DFT results

interstitial O in amorphous InGaZnO4 of low density (5.53 g/cm³) (at a site where it rests at charge 0 as a peroxide ion, with O bonded to Ga at 1.87 Å, Zn at 1.95 Å, and O bonded to Zn at 1.96 Å, Zn at 2.19 Å) was studied in DFT (r2SCAN) (remark: a learned potential made the glass; not checked against measurements, and a related check on crystals missed; the RPA puts such levels lower in energy; one site in one model; includes a lasting rearrangement of the glass), where its transition level below conduction band (0/-2) equals 0.90 eV.